{"formula": "thermal ALD of TiSi2 on Si/Ti-terminated C54-TiSi2(131) (axes a < b < c) from Ti(CH3)2Cp2, then SiH2I2", "case": "doses: 10 Pa for 2 s then 100 Pa for 10 s, with 5 s purges", "xc": "a mean-field microkinetic model on rev-vdW-DF2 (worse than guessing on published processes)", "remark": "this model missed its lab check; the model has no sink for the precursor's carbon, so any that stays limits growth; saturation is unsure, as dense layers rebuild the surface; no growth of TiSi2, with solid SiC favoured; that may be false, as this functional puts deposition too far uphill; not yet steady", "net Si atom uptake per ALD cycle at 300 °C [atoms/nm²]": 0.0078, "net Ti atom uptake per ALD cycle at 300 °C [atoms/nm²]": 0.00}
{"formula": "ZrF₄/SiH₃CH₃ thermal ALD of ZrSi₂ on the Si-terminated ZrSi₂(021) surface (axes c < a < b)", "case": "doses: 10 Pa for 2 s then 100 Pa for 10 s, with 5 s purges", "xc": "a mean-field microkinetic model on rev-vdW-DF2 (worse than guessing on published processes)", "remark": "this model missed its lab check; saturation is unsure, as dense layers rebuild the surface; no growth of ZrSi2; that may be false, as this functional puts deposition too far uphill; growth may be false, as a reactant would probably just condense", "net Si atom uptake per ALD cycle at 100 °C [atoms/nm²]": 0.00, "net Zr atom uptake per ALD cycle at 100 °C [atoms/nm²]": 0.00}
{"formula": "Ti₅Si₃ thermal ALD with alternating TiF₄ and SiH₃N(CH₃)₂ pulses, TiF₄ first, on Ti₅Si₃(0001) with mixed Si–Ti termination", "case": "doses: 10 Pa for 2 s then 100 Pa for 10 s, with 5 s purges", "xc": "a mean-field microkinetic model on RPBE//rev-vdW-DF2 (worse than guessing on published processes)", "remark": "this model missed its lab check; some by-products' volatility is assumed; no growth of Ti5Si3, with solid SiC favoured; that may be false, as this functional puts deposition too far uphill", "net Si atom uptake per ALD cycle at 300 °C [atoms/nm²]": 0.00, "net Ti atom uptake per ALD cycle at 300 °C [atoms/nm²]": 0.00, "net Si atom uptake per ALD cycle at 400 °C [atoms/nm²]": 0.00, "net Ti atom uptake per ALD cycle at 400 °C [atoms/nm²]": 0.00}
{"formula": "TiSi growth by thermal ALD from sequential pulses of TiCl₄ and SiH₃CH₃ on Si-terminated TiSi(210) (indexed with b < c < a)", "case": "doses: 10 Pa for 2 s then 100 Pa for 10 s, with 5 s purges", "xc": "a mean-field microkinetic model on r2SCAN+rVV10//rev-vdW-DF2 (worse than guessing on published processes)", "remark": "this model missed its lab check; saturation is unsure, as dense layers rebuild the surface; no growth of TiSi, with solid C favoured; that may be false, as this functional puts deposition too far uphill; not yet steady", "net Si atom uptake per ALD cycle at 100 °C [atoms/nm²]": 0.00, "net Ti atom uptake per ALD cycle at 100 °C [atoms/nm²]": 0.00}